DFT results

Q: What does r2SCAN+rVV10 give for orthorhombic Zn3SbBr3 (Pmm2, #25)?
A: The electron Fröhlich coupling constant α is 1.36, the large electron polaron binding energy is 23.8 meV, the Fröhlich αh is 2.14, the large-polaron binding energy Ep (holes) is 40.3 meV, the ⟨ħω_LO⟩ is 17 meV and the static relative permittivity εs entering the polaron model is 10.1.

Task: estimate the r2SCAN+rVV10 result for monoclinic Mg5Sb2Br4 (C2, #5).
Answer: electron Fröhlich coupling constant α 0.99, large electron polaron binding energy 28.1 meV, ⟨ħω_LO⟩ 28 meV and static relative permittivity εs entering the polaron model 7.5

Task: estimate the r2SCAN meta-GGA result for rhombohedral RbSbF6 (R-3, #148).
Answer: electron Fröhlich coupling constant α 6.32, ⟨ħω_LO⟩ 28 meV, electronic dielectric constant used for the polaron calculation 2.01 and static relative permittivity εs entering the polaron model 4.9

Task: estimate the r2SCAN meta-GGA result for tetragonal KBrF4 (I4/mcm, #140).
Answer: electron Fröhlich coupling constant α 5.95, Fröhlich αh 32.17, ⟨ħω_LO⟩ 40 meV, electronic dielectric constant used for the polaron calculation 2.26 and static relative permittivity εs entering the polaron model 5.6

Task: estimate the r2SCAN+rVV10 result for monoclinic PoBr2 (P21/c, #14).
Answer: electron Fröhlich coupling constant α 1.90, large electron polaron binding energy 33.3 meV, Fröhlich αh 2.26, large-polaron binding energy Ep (holes) 41.2 meV, ⟨ħω_LO⟩ 18 meV and static relative permittivity εs entering the polaron model 15.5

Task: estimate the DFT (PBEsol) result for orthorhombic NaLi2BiO4 (Cmmm, #65).
Answer: electron Fröhlich coupling constant α 2.37, large electron polaron binding energy 117.9 meV, Fröhlich αh 6.55, electronic dielectric constant used for the polaron calculation 4.03, static relative permittivity εs entering the polaron model 42.4 and ⟨ħω_LO⟩ 48 meV

Task: estimate the r2SCAN meta-GGA result for trigonal K2PdC2 (P-3m1, #164).
Answer: electron Fröhlich coupling constant α 2.04, large electron polaron binding energy 35.5 meV, Fröhlich αh 4.30, large-polaron binding energy Ep (holes) 86.5 meV, ⟨ħω_LO⟩ 16 meV and electronic dielectric constant used for the polaron calculation 4.94

Task: estimate the r2SCAN meta-GGA result for hexagonal LiSrP (P63/mmc, #194).
Answer: electron Fröhlich coupling constant α 1.41, large electron polaron binding energy 47.8 meV, Fröhlich αh 1.25, large-polaron binding energy Ep (holes) 42.3 meV, ⟨ħω_LO⟩ 33 meV and electronic dielectric constant used for the polaron calculation 6.96

Q: What does r2SCAN+rVV10 give for Rb2PtS2 (Immm)?
A: The electron Fröhlich coupling constant α is 2.28, the large electron polaron binding energy is 43.4 meV, the Fröhlich αh is 2.78, the large-polaron binding energy Ep (holes) is 53.7 meV, the ⟨ħω_LO⟩ is 19 meV and the static relative permittivity εs entering the polaron model is 7.8.

Q: What does r2SCAN meta-GGA give for T2-MgAl2C2 (P-3m1)?
A: The electron Fröhlich coupling constant α is 0.75, the large electron polaron binding energy is 54.9 meV, the Fröhlich αh is 1.09, the large-polaron binding energy Ep (holes) is 81.1 meV, the ⟨ħω_LO⟩ is 73 meV and the electronic dielectric constant used for the polaron calculation is 7.27.

Q: What does r2SCAN meta-GGA give for monoclinic HfS3 (P21/m, #11)?
A: The electron Fröhlich coupling constant α is 0.81, the large electron polaron binding energy is 27.4 meV, the ⟨ħω_LO⟩ is 34 meV, the electronic dielectric constant used for the polaron calculation is 6.44 and the static relative permittivity εs entering the polaron model is 9.6.

Q: What does r2SCAN meta-GGA give for HfS2 (R-3m)?
A: The electron Fröhlich coupling constant α is 1.69, the large electron polaron binding energy is 60.4 meV, the ⟨ħω_LO⟩ is 35 meV, the electronic dielectric constant used for the polaron calculation is 6.72 and the static relative permittivity εs entering the polaron model is 24.3.

Q: What does DFT (PBEsol) give for MgPdF6 (R-3)?
A: The electron Fröhlich coupling constant α is 5.56, the Fröhlich αh is 4.61, the large-polaron binding energy Ep (holes) is 293.0 meV, the electronic dielectric constant used for the polaron calculation is 2.98, the static relative permittivity εs entering the polaron model is 5.3 and the ⟨ħω_LO⟩ is 59 meV.

Task: estimate the r2SCAN+rVV10 result for trigonal Zn5Sb2Br4 (P31m, #157).
Answer: electron Fröhlich coupling constant α 0.82, large electron polaron binding energy 16.4 meV, Fröhlich αh 1.68, large-polaron binding energy Ep (holes) 33.7 meV, ⟨ħω_LO⟩ 20 meV and static relative permittivity εs entering the polaron model 9.1

Q: What does r2SCAN meta-GGA give for monoclinic NaGeBrF2 (P21/m, #11)?
A: The electron Fröhlich coupling constant α is 5.96, the Fröhlich αh is 11.35, the ⟨ħω_LO⟩ is 26 meV, the electronic dielectric constant used for the polaron calculation is 2.69 and the static relative permittivity εs entering the polaron model is 6.9.